Crystal  Space group  System  Theory  Vacuum work function [eV]
CoGe2  Cmce  (111) surface, no spin  r²SCAN  4.63